Computed values

At the PET-OMAD-S (machine-learned potential) level, orthorhombic Ti3Mo (Imma) (remark: without LO-TO splitting) shows an ω_max(Γ) of 259 1/cm.